DFT results

v2-sregTM predicts that Ag5Cu3(100) (space group C2/m, no. 12) (13.5 Å thick film) has a DOS within ~0.2 eV of EF of 0.324 states/eV per atom.
r2SCAN+D4 predicts that a neutral missing Na atom (VNa) (site 3 of 3) in FH4Na5 (space group R-3m, no. 166) (pure-element reservoirs, 30-atom supercell) has an energy of formation of 3.53 eV.
r2SCAN+D3(BJ)-ATM predicts that Ba at the Cs position (BaCs) in Cs2F6KMo (space group Fm-3m, no. 225) (sublattice concentration 1/6) has a total magnetization of the cell of 8 μ_B and a maximum local spin moment of 1.949 μ_B.
DFT (PBEsol) predicts that Bi4Y3InO12 (space group P1) has a median optical excitation energy of 6.084 eV and an enthalpy of mixing ΔH_mix from the Pna21 end members BiInO3 and BiYO3 of 2.807 meV atom⁻¹.